Simulation summary

At the PBE level, wurtzite ZnSe in P63mc shows a formation energy from the elements of -0.71 eV/atom. Measurements on ZnSe (F-43m) find a formation enthalpy of -163.2 kJ/mol (298 K).

According to r2SCAN, Y$_3$Ni$_2$Ge$_4$ in C2/m, #12 has a formation energy from the elements of -0.83 eV/atom.

According to r2SCAN+rVV10, Na6PdI8 in I4/mmm, No. 139 (no spin) has a formation energy from the elements of -1.19 eV/atom.

According to r2SCAN+rVV10, CsMgBr3 in P63/mmc has a formation energy from the elements of -1.91 eV/atom.

At the r2SCAN level, CsRbKP in F-43m shows a formation energy from the elements of -0.29 eV/atom.

At the r2SCAN+D3 level, gamma-CuBr in F-43m shows a formation energy from the elements of -0.28 eV/atom. In the lab, CuBr (F-43m) shows a formation enthalpy of -0.5421 eV/atom (sphalerite).

According to r2SCAN+rVV10, orthorhombic cesium lead bromide in Pnma, #62 has a formation energy from the elements of -1.49 eV/atom.

According to r2SCAN+rVV10, LuO(SH) in C2/m has a formation energy from the elements of -2.18 eV/atom.

According to r2SCAN, LaPaS$_4$ in R$\bar{3}$m, #166 has a formation energy from the elements of -2.14 eV/atom.

According to HSE06, Na$_2$C$_2$O$_5$ in C2, #5 has a formation energy from the elements of -1.65 eV/atom.

At the r2SCAN+D4 level, TiZn$_2$ in R3m, #160 shows a formation energy from the elements of -0.03 eV/atom.

At the r2SCAN level, RbNbMo$_2$Te$_3$ in P2$_1$/m, #11 shows a formation energy from the elements of -0.63 eV/atom.

According to r2SCAN+rVV10, TlCoPt$_3$O$_8$ in R$\bar{3}$m, #166 has a formation energy from the elements of -0.77 eV/atom.

According to r2SCAN, LaAuAl in P6$_3$/mmc, #194 has a formation energy from the elements of -0.79 eV/atom.

According to r2SCAN, Pd$_3$Se$_2$S$_4$ in P$\bar{1}$, #2 has a formation energy from the elements of -0.32 eV/atom.

At the r2SCAN+rVV10 level, CsCl-type thallium bromide in Pm$\bar{3}$m, #221 shows a formation energy from the elements of -0.95 eV/atom. Experiment gives TlBr (Pm-3m) a formation enthalpy of -41.9 kcal/mol (298 K).

According to r2SCAN, SrGe$_2$N$_2$ in P$\bar{3}$m1, #164 has a formation energy from the elements of -0.12 eV/atom.

According to r2SCAN+rVV10, K$_2$CrBr$_4$ in P4/mmm, #123 has a formation energy from the elements of -1.53 eV/atom.

According to PBE, Mn$_5$B$_3$ in I4/mcm, #140 has a formation energy from the elements of -0.38 eV/atom.

According to r2SCAN, SrCaF$_4$ in Pmc2$_1$, #26 has a formation energy from the elements of -4.20 eV/atom.

According to r2SCAN+rVV10, CoSeBr2 in Fdd2 has a formation energy from the elements of -0.36 eV/atom.

According to r2SCAN+rVV10, Tl2ZnBr4 in P212121 has a formation energy from the elements of -0.99 eV/atom.

According to PBE, RuIr$_2$Zn in Cmcm, #63 has a formation energy from the elements of 0.11 eV/atom.

At the r2SCAN level, Mn3O4 in Cmcm shows a formation energy from the elements of -2.00 eV/atom. In the lab, Mn3O4 (I41/amd) shows a formation enthalpy of -2.046 eV/atom.